Computed values

crystal; symmetry; system; method; result
AlIrNbLi; F-43m; -; hybrid DFT (HSE06); calculated direct gap E_g,dir 1.519 eV
BiPbCsCl6; P312; (11-20) slab, film 7.3 angstroms in thickness; PBEsol+D3(BJ); calculated direct gap E_g,dir 3.663 eV
Al2Se5; C2/m; -; N12-SX; calculated direct gap E_g,dir 2.432 eV
KRhSe2; P-3m1; -; optB88-vdW; calculated direct gap E_g,dir 1.080 eV
In2HgCu2S5; Cm; (010) slab, film 5.9 angstroms in thickness; hybrid DFT (HSE06); calculated direct gap E_g,dir 0.640 eV
CdZn4Se4Te; R3m; -; HISS+SOC; "calculated direct gap E_g,dir 0.643 eV; harmonic mean of the directional hole effective masses 0.294 m₀"
NaSO2Br; P21/m; (010) surface, 5.5 Å film; DFT (LDA); calculated direct gap E_g,dir 1.766 eV
BiRaO2I; Cmcm; (100) slab, film 12.3 angstroms in thickness; HISS; calculated direct gap E_g,dir 2.734 eV